DFT results

- GeSiN2O [Cc], Cc atomic arrangement with 71% mixed pairs: PBE+D3 (remark: doubtful: it includes the strain energy of another functional's geometry) ΔE relative to the P21 configuration -2.001 meV/atom
- SiGeO4 [P1], P1 order with 62% unlike pairs: SCAN (remark: doubtful: it includes the strain energy of another functional's geometry) ΔE relative to the P21 configuration -13.71 meV/atom